Compound & Case & Functional & Remark & Result \\
\hline
reaction Co(acac)2(g) + 1/2 chd(g) → Co(s) + 9/2 C2H4(g) + 4 CO(g) & acac: acetylacetonate, chd: 1,3-cyclohexadiene & rev-vdW-DF2 & this method missed its lab check, putting depositions too far uphill & electronic reaction energy 6.94 eV; reaction free energy with each gas at 1 bar (200 °C) 0.92 eV; reaction free energy with each gas at 1 bar (300 °C) -0.21 eV; reaction free energy with each gas at 1 bar (400 °C) -1.33 eV \\
breaking of the silicon–silicon bond in SiF$_3$-SiH$_3$ (a molecular model of silicon) by the F⁻ anion with the NH$_4$⁺ cation in water & 3 further explicit waters, etchant at 1 mol/L, its parts already together, associative path & r2SCAN-D4/SMD//B3LYP-D4 & this method missed its lab check & Gibbs energy of the product complex relative to the separated reactants (25 °C) -127.4 kJ/mol \\
amorphous indium zinc oxide with an atomic In:Zn ratio of 5:1 & O atom (bonded to 3 In; 3.61 Å from the defect) at interstitial H (charge +1; as a hydroxyl; nearest metals Zn at 2.3 Å, Zn at 2.3 Å, In at 2.5 Å, In at 2.6 Å and In at 2.7 Å) & r2SCAN & such values missed their lab check; a learned potential made the glass & quadrupole coupling C_Q of ¹⁷O 4.84 MHz; field-gradient asymmetry η 0.61 \\
zinc-blende ZnS & Sc-for-Zn substitution, in its lowest form at each charge & DD-r2SCAN & not checked against measurements & isotropic principal value of the elastic dipole (positive if it expands the crystal) (charge +1, Fermi level at the valence band top) 6.6 eV \\
AlN & defect pair of interstitial N and a Hf-for-Al substitution, charge +1, spin 1/2, about C1 symmetry, nucleus: Al with 4 N at 1.86 to 1.89 Å, 5.21 Å from the atom with the most spin & PBEsol on HSE06 geometries & the isotropic part lacks core polarization & isotropic ²⁷Al hyperfine coupling a 8.18 MHz; axial ²⁷Al hyperfine coupling b (A∥ = a + 2b) 1.16 MHz \\
CH$_4$ adsorbed on bare W-terminated WC(0001) & coverage 1.14 per nm², intact & r2SCAN+rVV10 & - & shortest bond from adsorbate H to surface W 2.62 Å; largest change in C-H bond length on adsorption 0.011 Å \\
Ni(CO)$_4$(ads) → Ni(CO)$_3$(ads) + CO(ads) on the Si-terminated (111) surface of NiSi$_2$ at a CO precoverage of 5.2 nm⁻² & 1.15 nm² cell & harmonic transition-state theory on optB88-vdW//rev-vdW-DF2 & the same calculation in rev-vdW-DF2 missed its lab check on clean surfaces' barriers; the surface itself rearranges; may be too fast, as any rise to the separated fragments isn't counted & log10 of the forward rate constant in s⁻¹ (200 °C) 6.2; log10 of the forward rate constant in s⁻¹ (300 °C) 7.1; log10 of the forward rate constant in s⁻¹ (400 °C) 7.7 \\
adsorbate-free W(110) & intact adsorbed SiMe3(NEt2), coverage 0.88 per nm² & r2SCAN on r2SCAN+rVV10 geometries & - & work function with the adsorbate 3.37 eV \\